Al2AsP (I-42d)
functional: GGA-PBEsol
volume per atom: 22 A^3/atom